Computed values

Calculations on an O atom (bonded to 1 Ga and 2 Zn; 2.54 Å from the defect) at an O vacancy with one H 2.2 Å away (charge -1; as H on metal; the missing O was bonded to 2 Ga and 2 Zn; the metals nearest to the vacant site are Ga at 1.4 Å, Ga at 1.6 Å, Zn at 2.1 Å, Zn at 2.6 Å and Zn at 2.7 Å) in amorphous gallium-zinc oxide (1:1 Ga:Zn) with DFT (r2SCAN) (remark: such values missed their lab check; a learned potential made the glass; metals trap two of the electrons) yield a quadrupole coupling C_Q of ¹⁷O of 5.18 MHz and a field-gradient asymmetry η of 0.40. Calculations on an O atom (bonded to 2 In and 1 Ga; 3.80 Å from the defect) at interstitial H (charge -1; as H on metal; nearest metals In at 1.8 Å, In at 2.0 Å, Ga at 2.7 Å, In at 3.5 Å and In at 3.6 Å) in amorphous In-Ga oxide (In:Ga = 2:1) with LAK on r2SCAN geometries (remark: such values missed their lab check; a learned potential made the glass; usually not the lowest form at this charge; includes a lasting rearrangement of the glass) yield a quadrupole coupling C_Q of ¹⁷O of 4.84 MHz. Calculations on an O atom (bonded to 3 In and 1 Ga at 1.88 to 2.32 Å) in amorphous In-Ga oxide (In:Ga = 1:1) (defect-free, quenched sample 7) with DFT (r2SCAN) (remark: such values missed their lab check; a learned potential made the glass) yield a quadrupole coupling C_Q of ¹⁷O of -2.97 MHz and a field-gradient asymmetry η of 0.48. With HSE06 on r2SCAN geometries, we obtain for an O atom (bonded to 1 In, 1 Ga and 1 Zn at 1.82 to 2.05 Å) in amorphous In-Ga-Zn oxide (In:Ga:Zn = 1:2:1) (defect-free, quenched sample 6) (remark: such values missed their lab check; a learned potential made the glass) a quadrupole coupling C_Q of ¹⁷O of 5.14 MHz. Calculations on an O atom (bonded to 1 In, 1 Ga and 1 Zn; 2.97 Å from the defect) at an O vacancy holding two H (charge 0; as two H on metals; the missing O was bonded to 1 In, 1 Ga and 1 Zn; nearest metals Ga at 1.7 Å, Zn at 2.0 Å, In at 2.6 Å, Zn at 3.0 Å and In at 3.6 Å) in amorphous InGaZnO4 of low density (5.24 g/cm³) with HSE06 on r2SCAN geometries (remark: such values missed their lab check; a learned potential made the glass; includes a lasting rearrangement of the glass) yield a quadrupole coupling C_Q of ¹⁷O of 4.87 MHz. With HSE06 on r2SCAN geometries, we obtain for an O atom (bonded to 1 In and 2 Ga at 1.86 to 2.12 Å) in amorphous In-Ga-Zn oxide (In:Ga:Zn = 2:3:1) (defect-free, quenched sample 8) (remark: such values missed their lab check; a learned potential made the glass) a quadrupole coupling C_Q of ¹⁷O of 6.04 MHz. Calculations on an O atom (of a hydroxyl; neighbours In at 2.23 Å (which has 5 O), In at 2.25 Å (5 O), In at 2.29 Å (6 O); H at 0.993 Å; 0.99 Å from the defect) at interstitial H (charge +1; as a hydroxyl; nearest metals Zn at 2.3 Å, In at 2.6 Å, In at 2.7 Å, In at 2.8 Å and In at 3.0 Å) in amorphous indium-zinc oxide (2:1 In:Zn) with DFT (r2SCAN) (remark: such values missed their lab check; a learned potential made the glass) yield a quadrupole coupling C_Q of ¹⁷O of -4.88 MHz and a field-gradient asymmetry η of 0.25. With LAK on r2SCAN geometries, we obtain for an O atom (of a hydroxyl; neighbours Ga at 1.88 Å (which has 5 O), Ga at 1.88 Å (5 O); H at 0.977 Å; 0.98 Å from the defect) at interstitial H (charge -1; as a hydroxyl; nearest metals Ga at 2.4 Å, Ga at 2.4 Å, Ga at 2.5 Å, In at 2.6 Å and Ga at 3.1 Å) in amorphous In-Ga oxide (In:Ga = 1:2) (remark: such values missed their lab check; a learned potential made the glass; metals trap two of the electrons, and in HSE06 such forms are almost never as stable as charge +1; includes a lasting rearrangement of the glass) a quadrupole coupling C_Q of ¹⁷O of 6.76 MHz and a field-gradient asymmetry η of 0.88. Calculations on an O atom (bonded to 4 In; 2.82 Å from the defect) at an O vacancy (charge 0; the missing O was bonded to 2 In and 1 Ga; nearest metals In at 1.6 Å, Ga at 1.6 Å, In at 2.3 Å, In at 3.2 Å and Ga at 3.5 Å) in amorphous indium-gallium oxide (3:1 In:Ga) with LAK on r2SCAN geometries (remark: such values missed their lab check; a learned potential made the glass) yield a quadrupole coupling C_Q of ¹⁷O of -1.18 MHz. With HSE06 on r2SCAN geometries, we obtain for an O atom (bonded to 3 Ga; 3.67 Å from the defect) at an O vacancy (charge +2; the missing O was bonded to 3 Ga; nearest metals Ga at 1.8 Å, Ga at 2.0 Å, Ga at 2.4 Å, Ga at 3.2 Å and Ga at 3.2 Å) in amorphous gallium-zinc oxide (5:1 Ga:Zn) (remark: such values missed their lab check; a learned potential made the glass) a quadrupole coupling C_Q of ¹⁷O of 5.66 MHz. With DFT (r2SCAN), we obtain for an O atom (bonded to 3 In and 1 Zn at 2.07 to 2.33 Å) in amorphous indium-zinc oxide (5:1 In:Zn) (pristine, quenched model 3) (remark: such values missed their lab check; a learned potential made the glass) a quadrupole coupling C_Q of ¹⁷O of -1.97 MHz and a field-gradient asymmetry η of 0.68. Calculations on an O atom (bonded to 1 Ga and 2 Zn at 1.80 to 1.93 Å) in amorphous Ga-Zn oxide (Ga:Zn = 2:1) (defect-free, quenched sample 8) with DFT (r2SCAN) (remark: such values missed their lab check; a learned potential made the glass; the sign means little, as η is near 1) yield a quadrupole coupling C_Q of ¹⁷O of -3.84 MHz and a field-gradient asymmetry η of 0.95.